Formula, Space group, System, Theory, Result
Ba3Sn2, P43212, "(100) surface, 9.8 Å film", DFT-r2SCAN, average distance from each atom to its closest neighbor 3.298 Å; distance between the top and bottom atomic planes of the slab 9.178 Å; minimum distance between any two atoms 2.956 Å
rock-salt InAs, Fm-3m, "(110) surface, 4.0 Å film", DFT-r2SCAN, average distance from each atom to its closest neighbor 2.620 Å; distance between the top and bottom atomic planes of the slab 2.392 Å; minimum distance between any two atoms 2.620 Å
Y4Ru3Ni, -, "(100) film, about 7 Å thick ({110} on the underlying cubic axes), with Pt for the outermost Ni", DFT-PBEsol, average distance from each atom to its closest neighbor 2.824 Å; thickness d from the bottommost to the topmost atom 4.894 Å; substituent–host nearest-neighbor distance in the film 2.833 Å
Sc3BiTe2, I4/mmm, "(110) surface, 5.8 Å film", DFT-r2SCAN, average distance from each atom to its closest neighbor 2.915 Å; distance between the top and bottom atomic planes of the slab 3.815 Å; minimum distance between any two atoms 2.883 Å